Simulation summary

rev-vdW-DF2//r2SCAN+rVV10 gives the ligand transfer O* + Hacac → O-H* + acac*, which hands acac to a top Si atom (originally bonded to 4 O) on a-SiO2 with 1.4 free OH/nm² (1.45 nm² cell) (remark: not checked against measurements; a higher saddle may lie on the way; a lower path may exist; one patch of a glass that a learned potential made; the barrier may be largely the molecule's release from another site; the site is in a strained three-membered ring; the surface is metastable, as it has a lower form) an E(TS) − E(adsorbed state) of 1.71 eV, a relative energy of the transition state, with the separated reactants as zero of 0.23 eV and a reverse activation energy of 1.15 eV.
r2SCAN+rVV10 gives the etch step (*Ge)2SiF2 + HF(g) → (*Ge)SiF3 + *GeH (HF breaking the Si-Ge back bond; once the site has reacted with 1 F2; Ge in place of two of the site's Si neighbours) on (2×1)-reconstructed Si(100) carrying one F on every dimer atom (1.18 nm² cell) (remark: this method missed its lab check on barriers) an E(TS) − E(adsorbed state) of 1.31 eV, a relative energy of the transition state, with the separated reactants as zero of 0.94 eV, a reverse activation energy of 2.09 eV and an E_a,overall (largest rise from any state to a later one) of 1.31 eV.